Computed values

PBEsol on rescaled r2SCAN geometries run on one additional H atom incorporated in an amorphous WN matrix, in equilibrium with ideal H2(g), most favorable site 50% filled, mean across cells (remark: not checked against measurements; a learned potential made the glass) finished: log₁₀ P (gas pressure P in bar) at 25 °C = -3.5, log₁₀ P (gas pressure P in bar) at 100 °C = -1.4, log₁₀ P (gas pressure P in bar) at 400 °C = 2.4
RPBE on rescaled r2SCAN geometries run on one additional H atom incorporated in an amorphous Ta50N32O18 matrix, in equilibrium with ideal H2(g), most favorable site 50% filled, mean across cells (remark: not checked against measurements; a learned potential made the glass) finished: log₁₀ P (gas pressure P in bar) at 25 °C = -4.0, log₁₀ P (gas pressure P in bar) at 100 °C = -1.8, log₁₀ P (gas pressure P in bar) at 400 °C = 2.2
r²SCAN run on an extra H atom in amorphous Pd78Cu6Si16, mean over cells, most stable site half filled in equilibrium with ideal H2 gas (remark: this method missed its lab check on diffusion barriers; leaves out a cell whose lowest site has an imaginary mode; a learned potential made the glass) finished: log₁₀ P (gas pressure P in bar) at 25 °C = -3.0, log₁₀ P (gas pressure P in bar) at 100 °C = -1.1, log₁₀ P (gas pressure P in bar) at 400 °C = 2.3
r²SCAN run on one additional N atom incorporated in an amorphous Ti37Al27C36 matrix, in equilibrium with ideal N2(g), most favorable site 50% filled, mean across cells (remark: not checked against measurements; the glass itself settled at a site, which makes this unsure; a learned potential made the glass) finished: log₁₀ P (gas pressure P in bar) at 25 °C = -69.6, log₁₀ P (gas pressure P in bar) at 100 °C = -53.8, log₁₀ P (gas pressure P in bar) at 400 °C = -25.9